When gaseous ZrF2(OH) (name: difluoro(hydroxo)zirconium) is calculated with ωB97M-V//ωB97X-D3(BJ), the Zr 5s share of the extra electron's orbital in the relaxed anion is 50 %, the Zr 4d share of the extra electron's orbital in the relaxed anion is 44 %, the share of the extra electron's orbital in the relaxed anion that lies outside the free atoms' occupied shells is 5 % and the root-mean-square radius of the extra electron's orbital in the relaxed anion is 2.2 Å.